Simulation summary

r²SCAN gives hafnium zirconium gold germanide (HfZrAu₂Ge₄) (space group P4mm, no. 99) a unscreened plasma energy of free electrons of 4.58 eV, a least unscreened plasma energy over polarisations of 4.09 eV, a lowest plasmon of 16.40 eV, a plasmonic quality −ε1/ε2 at 633 nm of 0.14, a sunlight absorbed by an opaque piece of 38 % and a daylight through a 10 nm film of 18 %.
r²SCAN predicts that Sc₄AlN₂S (space group P-6m2, no. 187) has a unscreened plasma energy of free electrons of 3.41 eV, a least unscreened plasma energy over polarisations of 1.13 eV, a lowest plasmon of 14.37 eV, a sunlight absorbed by an opaque piece of 55 %, a daylight through a 10 nm film of 36 % and a width of hyperbolic range of 0.00 eV.
r²SCAN predicts that WRu6Al5 (space group Cmmm) has a unscreened plasma energy of free electrons of 4.56 eV, a least unscreened plasma energy over polarisations of 4.31 eV, a sunlight absorbed by an opaque piece of 49 %, a daylight through a 10 nm film of 29 % and a mean interband ε2 from 800 to 2500 nm of 17.
r²SCAN predicts that YNi₂ intermetallic (space group P6/mmm, no. 191) has a unscreened plasma energy of free electrons of 3.51 eV, a least unscreened plasma energy over polarisations of 3.42 eV, a lowest plasmon of 8.42 eV, a sunlight absorbed by an opaque piece of 41 %, a daylight through a 10 nm film of 18 % and a width of hyperbolic range of 0.00 eV.
r²SCAN gives ScHfCu₄ intermetallic (space group F-43m, no. 216) a unscreened plasma energy of free electrons of 4.40 eV, a lowest plasmon of 13.08 eV, a plasmonic quality −ε1/ε2 at 633 nm of 0.06, a sunlight absorbed by an opaque piece of 39 %, a daylight through a 10 nm film of 27 % and a mean interband ε2 from 800 to 2500 nm of 37.
r²SCAN predicts that zirconium nickel phosphide (ZrNi₂P₂) (space group P-3m1, no. 164) has a unscreened plasma energy of free electrons of 4.11 eV, a least unscreened plasma energy over polarisations of 3.91 eV, a lowest plasmon of 8.35 eV, a sunlight absorbed by an opaque piece of 46 %, a daylight through a 10 nm film of 32 % and a width of hyperbolic range of 0.00 eV.
r²SCAN predicts that strontium cobalt ruthenium silicide (Sr₂CoRu₃Si₄) (space group P-4m2, no. 115) has a unscreened plasma energy of free electrons of 3.27 eV, a least unscreened plasma energy over polarisations of 3.08 eV, a lowest plasmon of 14.55 eV, a sunlight absorbed by an opaque piece of 52 %, a daylight through a 10 nm film of 34 % and a width of hyperbolic range of 0.00 eV.
r²SCAN gives BaAg2In3 (space group Cmcm) a unscreened plasma energy of free electrons of 2.72 eV, a least unscreened plasma energy over polarisations of 1.89 eV, a lowest plasmon of 9.95 eV, a plasmonic quality −ε1/ε2 at 633 nm of 0.17, a sunlight absorbed by an opaque piece of 37 % and a daylight through a 10 nm film of 18 %.
r²SCAN gives sodium palladium phosphide (Na₂PdP) (space group Cmcm, no. 63) a unscreened plasma energy of free electrons of 2.68 eV, a least unscreened plasma energy over polarisations of 1.19 eV, a lowest plasmon of 1.33 eV, a width of clear window above plasmon of 0.00 eV, a sunlight absorbed by an opaque piece of 67 % and a daylight through a 10 nm film of 65 %.
r2SCAN+rVV10 predicts that Y₆Pt₂Te₃Se (space group C2/m, no. 12) has a unscreened plasma energy of free electrons of 1.94 eV, a least unscreened plasma energy over polarisations of 1.69 eV, a lowest plasmon of 14.92 eV, a sunlight absorbed by an opaque piece of 61 %, a daylight through a 10 nm film of 54 % and a width of hyperbolic range of 0.00 eV.
r²SCAN gives Hf₂Pd₃Zn intermetallic (space group P4mm, no. 99) a unscreened plasma energy of free electrons of 3.57 eV, a least unscreened plasma energy over polarisations of 2.65 eV, a lowest plasmon of 11.72 eV, a sunlight absorbed by an opaque piece of 53 %, a daylight through a 10 nm film of 29 % and a width of hyperbolic range of 0.00 eV.
r²SCAN gives Li₆Sr₃Pb₅ intermetallic (space group Immm, no. 71) a unscreened plasma energy of free electrons of 2.86 eV, a least unscreened plasma energy over polarisations of 2.08 eV, a lowest plasmon of 10.43 eV, a sunlight absorbed by an opaque piece of 51 %, a daylight through a 10 nm film of 27 % and a width of hyperbolic range of 0.00 eV.